Calculated properties

compound; symmetry; case; method; remark; result
Ag1 Al2 Ta1; P4/mmm, no. 123; -; OFR2; -; "density of states N(E) averaged over approximately E_F ± 0.2 eV 0.270 states/eV per atom; Fermi-surface average of v_F 5.806 10⁵ m/s"
Co1 Cu1 P1; P4/nmm, no. 129; -; SOGGA; -; "density of states N(E) averaged over approximately E_F ± 0.2 eV 0.755 states/eV per atom; spin polarization around the Fermi energy 4.50 %; largest atomic spin magnetic moment 0.104 μ_B"
Fe2 Ge1 Mn4 Si1; P4̄m2, no. 115; -; DFT (PBEsol); doubtful; "density of states N(E) averaged over approximately E_F ± 0.2 eV 0.393 states/eV per atom; spin polarization around the Fermi energy 65.64 %; G_H 133.1 GPa; polycrystalline Young's modulus (Hill) 337.2 GPa; C11 445.1 GPa; C12 95.17 GPa"
Ge2 Hf1 Ni2 Pd1; P4mm, no. 99; (001) biaxial strain, ε = +3%; HISS+SOC; -; density of states N(E) averaged over approximately E_F ± 0.2 eV 0.548 states/eV per atom
In1 S2 Ta1; P6̄m2, no. 187; uniaxially strained by +1.2% along [0001]; HSEsol; -; "density of states N(E) averaged over approximately E_F ± 0.2 eV 0.306 states/eV per atom; Fermi-surface average of v_F 4.991 10⁵ m/s"
W; Ibam, no. 72; -; r2SCAN meta-GGA; -; density of states N(E) averaged over approximately E_F ± 0.2 eV 0.910 states/eV per atom
Ga2 La1; Fd3̄m, no. 227; -; r2SCAN+SOC; -; density of states N(E) averaged over approximately E_F ± 0.2 eV 0.516 states/eV per atom
C1 N2 Zr4; I4̄m2, no. 119; keeping the Nb₄CN₂ lattice; HSE06 hybrid DFT; -; density of states N(E) averaged over approximately E_F ± 0.2 eV 0.503 states/eV per atom
C1 Hf1 N3 Ta3; Pm3̄m, no. 221; keeping the HfZr₃CN₃ lattice; r2SCAN meta-GGA; -; density of states N(E) averaged over approximately E_F ± 0.2 eV 0.447 states/eV per atom
Mo1 Ti1 Zn4; F4̄3m, no. 216; -; r2SCAN meta-GGA; -; "density of states N(E) averaged over approximately E_F ± 0.2 eV 0.451 states/eV per atom; Drude ħω_p (rms average over x, y and z) 2.584 eV; direction-averaged ρλ 22.52 10⁻¹⁶ Ω m²"
HfZr2Zn3; P4/mmm; -; DFT-LDA; -; density of states N(E) averaged over approximately E_F ± 0.2 eV 0.240 states/eV per atom
Ta2W2Mo; C2/m; -; MS-B86bl; -; density of states N(E) averaged over approximately E_F ± 0.2 eV 0.485 states/eV per atom